First-principles data

r2SCAN with semicore states predicts that an O atom (bonded to 3 In and 1 Zn at 1.98 to 2.12 Å) in a-InZnO (In:Zn = 2:1) (pristine, quenched model 1) (remark: such values missed their lab check; a learned potential made the glass) has a quadrupole coupling C_Q of ¹⁷O of -1.53 MHz.
HSE06 on r2SCAN geometries gives an O atom (bonded to 1 In, 1 Ga and 1 Zn; 3.54 Å from the defect) at interstitial H (charge +1; as a hydroxyl; nearest metals Ga at 2.5 Å, Zn at 2.5 Å, Zn at 2.7 Å, Ga at 2.8 Å and Ga at 3.0 Å) in glassy InGaZnO4 (remark: such values missed their lab check; a learned potential made the glass; includes a lasting rearrangement of the glass) a quadrupole coupling C_Q of ¹⁷O of 5.86 MHz.
LAK on r2SCAN geometries predicts that an O atom (bonded to 1 In and 3 Zn; 3.45 Å from the defect) at interstitial H (charge -1; as H on metal; nearest metals Zn at 1.7 Å, Zn at 1.7 Å, Zn at 2.6 Å, In at 3.0 Å and Zn at 3.1 Å) in a-InZnO (In:Zn = 1:3) (remark: such values missed their lab check; a learned potential made the glass; usually not the lowest form at this charge; includes a lasting rearrangement of the glass) has a quadrupole coupling C_Q of ¹⁷O of -2.07 MHz.
HSE06 on r2SCAN geometries predicts that an O atom (bonded to 2 In, 1 Ga and 1 Zn; 2.88 Å from the defect) at interstitial H (charge -1; as a hydroxyl; nearest metals Zn at 2.3 Å, Zn at 2.3 Å, Ga at 2.5 Å, Ga at 2.8 Å and In at 3.0 Å) in amorphous indium gallium zinc oxide with an atomic ratio of In:Ga:Zn = 1:1:2 (remark: such values missed their lab check; a learned potential made the glass; metals trap two of the electrons, and in HSE06 such forms are almost never as stable as charge +1) has a quadrupole coupling C_Q of ¹⁷O of 3.46 MHz.
LAK on r2SCAN geometries predicts that an O atom (bonded to 3 Ga; 3.48 Å from the defect) at interstitial H (charge -1; as H on metal; nearest metals Ga at 1.6 Å, Ga at 2.5 Å, Ga at 2.6 Å, Ga at 2.8 Å and Ga at 3.7 Å) in glassy Ga2O3 (remark: such values missed their lab check; a learned potential made the glass; usually not the lowest form at this charge; includes a lasting rearrangement of the glass) has a quadrupole coupling C_Q of ¹⁷O of 4.78 MHz.
DFT-r2SCAN predicts that an O atom (bonded to 2 In, 1 Ga and 1 Zn; 2.80 Å from the defect) at an O vacancy (charge 0; the missing O was bonded to 2 In and 1 Zn; nearest metals In at 1.4 Å, In at 2.1 Å, Zn at 2.2 Å, In at 3.2 Å and Zn at 3.3 Å) in amorphous In-Ga-Zn oxide (In:Ga:Zn = 5:1:3) (remark: such values missed their lab check; a learned potential made the glass) has a quadrupole coupling C_Q of ¹⁷O of -1.80 MHz and a field-gradient asymmetry η of 0.22.
r2SCAN with semicore states predicts that an O atom (bonded to 2 In and 1 Ga at 1.86 to 2.23 Å) in amorphous indium gallium zinc oxide with an atomic ratio of In:Ga:Zn = 2:2:1 (pristine, quenched model 4) (remark: such values missed their lab check; a learned potential made the glass) has a quadrupole coupling C_Q of ¹⁷O of 5.67 MHz.
DFT-r2SCAN gives an O atom (bonded to 3 In and 1 Zn at 2.04 to 2.28 Å) in a-InZnO (In:Zn = 1:1) (pristine, quenched model 3) (remark: such values missed their lab check; a learned potential made the glass) a quadrupole coupling C_Q of ¹⁷O of -1.94 MHz and a field-gradient asymmetry η of 0.37.